Hg in Ga31In5N36 | VASP (PBE+U) | PL energy: 1.65 eV | radiative Cn: 0.455 10⁻¹³ cm³/s
Hg in Al8Ga22In6N36 | HSE06 with charge correction, and PBE+U band edges corrected to HSE06 | PL energy: 1.81 eV
impurity atom of mercury in the Al12Ga18In6N36 lattice | HSE06 with charge correction, and PBE+U band edges corrected to HSE06 | PL energy: 1.93 eV
impurity atom of mercury in the Al10Ga23In3N36 lattice | VASP (HSE06 on PBE+U geometries) | PL energy: 2.14 eV | radiative Cn: 0.297 10⁻¹³ cm³/s
impurity atom of cadmium in the Ga32In4N36 lattice | VASP (HSE06 on PBE+U geometries) | PL energy: 1.93 eV | radiative Cn: 0.431 10⁻¹³ cm³/s